Simulation summary

1. MgFeCrO4 in Imma: r2SCAN+U √⟨u_a²⟩ of Mg at 298 K 0.070 angstrom, root-mean-square displacement of magnesium atoms along b at 298 K 0.069 angstrom, root-mean-square displacement of magnesium along the c axis at 298 K 0.070 angstrom, √⟨u_a²⟩ of Fe at 298 K 0.062 angstrom, root-mean-square displacement of iron atoms along b at 298 K 0.070 angstrom, root-mean-square displacement of iron along the c axis at 298 K 0.066 angstrom
2. AgCd2GaS4 in I-42m: r²SCAN root-mean-square displacement of sulfur along the c axis at 298 K 0.118 angstrom, r.m.s. amplitude of thermal vibration of S transverse to the c-axis at T = 298 K 0.112 angstrom
3. Cs3Lu2Cl9 in R-3c: r2SCAN+rVV10 root-mean-square displacement of cesium along the c axis at 298 K 0.172 angstrom, r.m.s. amplitude of thermal vibration of Cs transverse to the c-axis at T = 298 K 0.159 angstrom, root-mean-square displacement of lutetium along the c axis at 298 K 0.129 angstrom, r.m.s. amplitude of thermal vibration of Lu transverse to the c-axis at T = 298 K 0.124 angstrom, root-mean-square displacement of chlorine along the c axis at 298 K 0.159 angstrom, r.m.s. amplitude of thermal vibration of Cl transverse to the c-axis at T = 298 K 0.156 angstrom
4. LaMnOSe2 in C2/m: r²SCAN √⟨u_a²⟩ of O at 298 K 0.098 angstrom, root-mean-square displacement of oxygen atoms along b at 298 K 0.086 angstrom, root-mean-square displacement of oxygen along the c axis at 298 K 0.093 angstrom, √⟨u_a²⟩ of Se at 298 K 0.091 angstrom, root-mean-square displacement of selenium atoms along b at 298 K 0.097 angstrom, root-mean-square displacement of selenium along the c axis at 298 K 0.093 angstrom
5. monosodium cyanamide in Pbcm: r²SCAN √⟨u_a²⟩ of Na at 298 K 0.142 angstrom, root-mean-square displacement of sodium atoms along b at 298 K 0.137 angstrom, root-mean-square displacement of sodium along the c axis at 298 K 0.126 angstrom, √⟨u_a²⟩ of C at 298 K 0.123 angstrom, root-mean-square displacement of carbon atoms along b at 298 K 0.110 angstrom, root-mean-square displacement of carbon along the c axis at 298 K 0.126 angstrom
6. KFe3(SeO4)2(OH)6 in R-3m: r2SCAN+U root-mean-square displacement of potassium along the c axis at 298 K 0.103 angstrom, r.m.s. amplitude of thermal vibration of K transverse to the c-axis at T = 298 K 0.127 angstrom, root-mean-square displacement of iron along the c axis at 298 K 0.092 angstrom, r.m.s. amplitude of thermal vibration of Fe transverse to the c-axis at T = 298 K 0.076 angstrom, root-mean-square displacement of hydrogen along the c axis at 298 K 0.182 angstrom, r.m.s. amplitude of thermal vibration of H transverse to the c-axis at T = 298 K 0.142 angstrom
7. Bi2FeInO6 in R3: r2SCAN+U root-mean-square displacement of bismuth along the c axis at 298 K 0.084 angstrom, r.m.s. amplitude of thermal vibration of Bi transverse to the c-axis at T = 298 K 0.088 angstrom, root-mean-square displacement of iron along the c axis at 298 K 0.082 angstrom, r.m.s. amplitude of thermal vibration of Fe transverse to the c-axis at T = 298 K 0.075 angstrom, root-mean-square displacement of indium along the c axis at 298 K 0.080 angstrom, r.m.s. amplitude of thermal vibration of In transverse to the c-axis at T = 298 K 0.074 angstrom
8. NaLiAl2Te4 in I-4: r2SCAN+rVV10 root-mean-square displacement of tellurium along the c axis at 298 K 0.170 angstrom, r.m.s. amplitude of thermal vibration of Te transverse to the c-axis at T = 298 K 0.146 angstrom
9. Ca2HfZrO6 in P2_1/c: r²SCAN √⟨u_a²⟩ of Ca at 298 K 0.082 angstrom, root-mean-square displacement of calcium atoms along b at 298 K 0.079 angstrom, root-mean-square displacement of calcium along the c axis at 298 K 0.089 angstrom, √⟨u_a²⟩ of Hf at 298 K 0.057 angstrom, root-mean-square displacement of hafnium atoms along b at 298 K 0.055 angstrom, root-mean-square displacement of hafnium along the c axis at 298 K 0.056 angstrom
10. UOs2Si2 in I4/mmm: r²SCAN root-mean-square displacement of uranium along the c axis at 298 K 0.069 angstrom, r.m.s. amplitude of thermal vibration of U transverse to the c-axis at T = 298 K 0.064 angstrom, root-mean-square displacement of osmium along the c axis at 298 K 0.066 angstrom, r.m.s. amplitude of thermal vibration of Os transverse to the c-axis at T = 298 K 0.050 angstrom, root-mean-square displacement of silicon along the c axis at 298 K 0.063 angstrom, r.m.s. amplitude of thermal vibration of Si transverse to the c-axis at T = 298 K 0.062 angstrom
11. ZnGaON in Pca2_1: r²SCAN √⟨u_a²⟩ of Zn at 298 K 0.078 angstrom, root-mean-square displacement of zinc atoms along b at 298 K 0.072 angstrom, root-mean-square displacement of zinc along the c axis at 298 K 0.082 angstrom, √⟨u_a²⟩ of Ga at 298 K 0.062 angstrom, root-mean-square displacement of gallium atoms along b at 298 K 0.065 angstrom, root-mean-square displacement of gallium along the c axis at 298 K 0.063 angstrom
12. Ba(SCN)Cl·H2O in Pnma: r2SCAN+rVV10 √⟨u_a²⟩ of Cl at 298 K 0.122 angstrom, root-mean-square displacement of chlorine atoms along b at 298 K 0.135 angstrom, root-mean-square displacement of chlorine along the c axis at 298 K 0.135 angstrom
13. Bi2Hg3S2Cl8 in C2/m: r2SCAN+rVV10 √⟨u_a²⟩ of S at 298 K 0.137 angstrom, root-mean-square displacement of sulfur atoms along b at 298 K 0.130 angstrom, root-mean-square displacement of sulfur along the c axis at 298 K 0.141 angstrom, √⟨u_a²⟩ of Cl at 298 K 0.163 angstrom, root-mean-square displacement of chlorine atoms along b at 298 K 0.149 angstrom, root-mean-square displacement of chlorine along the c axis at 298 K 0.165 angstrom
14. Ba2CuAuO4 in P4/mmm: r²SCAN root-mean-square displacement of barium along the c axis at 298 K 0.088 angstrom, r.m.s. amplitude of thermal vibration of Ba transverse to the c-axis at T = 298 K 0.079 angstrom, root-mean-square displacement of copper along the c axis at 298 K 0.098 angstrom, r.m.s. amplitude of thermal vibration of Cu transverse to the c-axis at T = 298 K 0.062 angstrom, root-mean-square displacement of gold along the c axis at 298 K 0.096 angstrom, r.m.s. amplitude of thermal vibration of Au transverse to the c-axis at T = 298 K 0.104 angstrom
15. Sr4Ti5Si4O22 in C2/m: r²SCAN √⟨u_a²⟩ of Sr at 298 K 0.077 angstrom, root-mean-square displacement of strontium atoms along b at 298 K 0.094 angstrom, root-mean-square displacement of strontium along the c axis at 298 K 0.082 angstrom, √⟨u_a²⟩ of Ti at 298 K 0.080 angstrom, root-mean-square displacement of titanium atoms along b at 298 K 0.058 angstrom, root-mean-square displacement of titanium along the c axis at 298 K 0.072 angstrom
16. BaIr2O6 in R3: r²SCAN root-mean-square displacement of barium along the c axis at 298 K 0.089 angstrom, r.m.s. amplitude of thermal vibration of Ba transverse to the c-axis at T = 298 K 0.110 angstrom, root-mean-square displacement of iridium along the c axis at 298 K 0.059 angstrom, r.m.s. amplitude of thermal vibration of Ir transverse to the c-axis at T = 298 K 0.060 angstrom, root-mean-square displacement of oxygen along the c axis at 298 K 0.083 angstrom, r.m.s. amplitude of thermal vibration of O transverse to the c-axis at T = 298 K 0.084 angstrom
17. YRhF6 in R-3: r²SCAN root-mean-square displacement of yttrium along the c axis at 298 K 0.088 angstrom, r.m.s. amplitude of thermal vibration of Y transverse to the c-axis at T = 298 K 0.099 angstrom, root-mean-square displacement of rhodium along the c axis at 298 K 0.077 angstrom, r.m.s. amplitude of thermal vibration of Rh transverse to the c-axis at T = 298 K 0.088 angstrom, root-mean-square displacement of fluorine along the c axis at 298 K 0.132 angstrom, r.m.s. amplitude of thermal vibration of F transverse to the c-axis at T = 298 K 0.131 angstrom
18. YRuSi in Pnma: r²SCAN √⟨u_a²⟩ of Si at 298 K 0.069 angstrom, root-mean-square displacement of silicon atoms along b at 298 K 0.071 angstrom, root-mean-square displacement of silicon along the c axis at 298 K 0.084 angstrom
19. RuSi in C2/m: r²SCAN √⟨u_a²⟩ of Ru at 298 K 0.060 angstrom, root-mean-square displacement of ruthenium atoms along b at 298 K 0.053 angstrom, root-mean-square displacement of ruthenium along the c axis at 298 K 0.059 angstrom, √⟨u_a²⟩ of Si at 298 K 0.062 angstrom, root-mean-square displacement of silicon atoms along b at 298 K 0.070 angstrom, root-mean-square displacement of silicon along the c axis at 298 K 0.066 angstrom
20. Sr2Bi in I4/mmm: r2SCAN+rVV10 root-mean-square displacement of strontium along the c axis at 298 K 0.118 angstrom, r.m.s. amplitude of thermal vibration of Sr transverse to the c-axis at T = 298 K 0.127 angstrom, root-mean-square displacement of bismuth along the c axis at 298 K 0.097 angstrom, r.m.s. amplitude of thermal vibration of Bi transverse to the c-axis at T = 298 K 0.116 angstrom
21. Ba2Sc2O5 in Pnma: r²SCAN √⟨u_a²⟩ of O at 298 K 0.098 angstrom, root-mean-square displacement of oxygen atoms along b at 298 K 0.091 angstrom, root-mean-square displacement of oxygen along the c axis at 298 K 0.094 angstrom
22. Rb3AsSe4 in Pnma: r2SCAN+rVV10 √⟨u_a²⟩ of Rb at 298 K 0.177 angstrom, root-mean-square displacement of rubidium atoms along b at 298 K 0.187 angstrom, root-mean-square displacement of rubidium along the c axis at 298 K 0.172 angstrom, √⟨u_a²⟩ of As at 298 K 0.129 angstrom, root-mean-square displacement of arsenic atoms along b at 298 K 0.131 angstrom, root-mean-square displacement of arsenic along the c axis at 298 K 0.127 angstrom
23. double perovskite LiLa2SbO6: r²SCAN √⟨u_a²⟩ of Sb at 298 K 0.061 angstrom, root-mean-square displacement of antimony atoms along b at 298 K 0.063 angstrom, root-mean-square displacement of antimony along the c axis at 298 K 0.061 angstrom, √⟨u_a²⟩ of O at 298 K 0.088 angstrom, root-mean-square displacement of oxygen atoms along b at 298 K 0.091 angstrom, root-mean-square displacement of oxygen along the c axis at 298 K 0.088 angstrom
24. RbEuO2 in R-3m: r²SCAN root-mean-square displacement of rubidium along the c axis at 298 K 0.106 angstrom, r.m.s. amplitude of thermal vibration of Rb transverse to the c-axis at T = 298 K 0.119 angstrom, root-mean-square displacement of europium along the c axis at 298 K 0.087 angstrom, r.m.s. amplitude of thermal vibration of Eu transverse to the c-axis at T = 298 K 0.066 angstrom, root-mean-square displacement of oxygen along the c axis at 298 K 0.095 angstrom, r.m.s. amplitude of thermal vibration of O transverse to the c-axis at T = 298 K 0.089 angstrom